Simulation summary

We ran HSE06 on cadmium substituting for calcium (Cd_Ca) in CaSc₂O₄ (calcium scandate) in Cmcm (1 in 6) and found that its calculated width of the largest electronic gap close to EF is 4.568 eV and its calculated HOMO-LUMO energy gap ΔEHL is 4.568 eV.

We ran HSE06 on neutral sulfur on the silicon site (S_Si) in Ba₂SiS₄ (barium thiosilicate) in P2₁/m (28-atom cell) and found that its calculated width of the largest electronic gap close to EF is 2.134 eV and its calculated HOMO-LUMO energy gap ΔEHL is 2.134 eV.

We ran optB88-vdW on barium substituting for tantalum (Ba_Ta) in TaB₂ (tantalum diboride) in P3̄m1 (1 in 18) (remark: doubtful: it includes the strain energy of another functional's geometry) and found that its substitution energy is 6.60 eV.

We ran PBEsol on a Zn dopant on a B site in BaSb2B2O7 in R32, #155 (1 out of 6) and found that its calculated width of the largest electronic gap close to EF is 2.205 eV and its calculated HOMO-LUMO energy gap ΔEHL is 0.000 eV.

We ran r²SCAN on VCr6 in C2/m and found that its cell volume per atom is 11.5 Å³/atom.

We ran PBEsol on TiRu5Si4 in P4/mmm and found that its E_form is -0.73 eV per atom.

When a neutral hafnium-site vacancy (V_Hf) (6-fold site) in Co4 Hf3 Si4 in Immm (33-atom cell, from the pure elements) is calculated with optPBE-vdW (remark: doubtful: it includes the strain energy of another functional's geometry), the ΔEf is 3.24 eV.

We ran v2-sregTM on an Au1 Ni2 Pt3(110) slab in P4/mmm (7.7 Å film) and found that its average DOS within approximately ±0.2 eV of the Fermi level is 1.027 states/eV per atom, its near-EF spin polarization is -48.90 % and its largest local magnetic moment (spin contribution) is 0.925 μB.

When Ag2 Mg1 S4 Si1 in I4̄2m is calculated with r²SCAN, the E_form is -0.77 eV per atom.

We ran r²SCAN+D3(BJ) on a Ga1 Zr2(101̄0) slab in P6₃/mmc (12.5 Å film) and found that its average DOS within approximately ±0.2 eV of the Fermi level is 1.138 states/eV per atom.

We ran r²SCAN on neutral interstitial copper (Cuᵢ) in Al4 Ga2 N3 P3 in P3m1 (48-atom cell, from the pure elements) (remark: doubtful) and found that its ΔEf is 2.17 eV.

We ran HSEsol on a (001) surface slab of Mg1 N2 Zr1 (about 11 Å thick ({11-20} on the underlying hexagonal axes), with Cd for the outermost Mg) and found that its VBM depth below vacuum is 4.43 eV.

When tantalum substituting for zirconium (Ta_Zr) (site 2 of 3) in N7 Ti2 Zr5 in I4/mmm (10% Ta) is calculated with r²SCAN, the average DOS within approximately ±0.4 eV of the Fermi level is 0.397 states/eV per atom.

When a Hf2 N1 Ti1(010) slab in Immm (6.1 Å film) is calculated with r²SCAN+SOC, the γ_surf is 2.02 J/m2.

We ran r²SCAN+SOC on a Ca1 Sn1 Zn1(001) slab in Pnma (15.9 Å film) and found that its average DOS within approximately ±0.2 eV of the Fermi level is 0.236 states/eV per atom.

When silver substituting for copper (Ag_Cu) in Cu1 Pd6 Pt1 in P4/mmm (1 in 4) is calculated with HSE06, the average DOS within approximately ±0.4 eV of the Fermi level is 1.060 states/eV per atom.

We ran optB88-vdW on tantalum substituting for vanadium (Ta_V) in Sn1 V1 W1 in I4/mmm (1 in 10) and found that its average DOS within approximately ±0.4 eV of the Fermi level is 0.816 states/eV per atom.

When Cl6 K1 Mg1 Sb1 in P312 is calculated with PET-OMat-S (machine-learned potential), the cell volume per atom is 31.0 Å³/atom.

When Cs4 Pd2 Se3 Te1 in Pm is calculated with HSE06, the density ρ is 5.324 g/cm³, the mean nearest-neighbour (NN) spacing is 2.976 angstrom, the unit cell dimension a is 7.855 angstrom, the length of lattice vector b is 3.894 angstrom, the cell length c is 11.31 angstrom and the cell angle beta (conventional cell) is 90.43 deg.

We ran r²SCAN on Ag1 Si1 Sr1 in P6₃/mmc and found that its average DOS within approximately ±0.4 eV of the Fermi level is 0.689 states/eV per atom.

We ran PBEsol on Ca substituting for Fe in L12 Ni3Fe in Pm-3m (1 in 8) and found that its unit cell dimension a is 3.522 angstrom, its doped-site bond distance d_avg, averaged over the 12 nearest neighbours is 2.600 angstrom and its relative variation of the volume per atom is 2.948 %.

We ran r²SCAN on Au2 Ba1 Ga1 Ge1 in P4/nmm and found that its cell volume per atom is 22.7 Å³/atom.

We ran EV93 on KNbO3 in P4mm and found that its calculated width of the largest electronic gap close to EF is 1.771 eV and its calculated HOMO-LUMO energy gap ΔEHL is 1.771 eV.

We ran SCAN+rVV10 on Co3 Ga2 Y1 in P6/mmm and found that its average DOS within approximately ±0.4 eV of the Fermi level is 0.635 states/eV per atom, its near-EF spin polarization is -31.39 % and its largest local magnetic moment (spin contribution) is 1.696 μB.